DFT results

BaFe2HfO6 [P4/mmm] was studied in GGA-PBEsol (remark: doubtful), where its maximum site-projected spin moment equals 1.928 Bohr magnetons.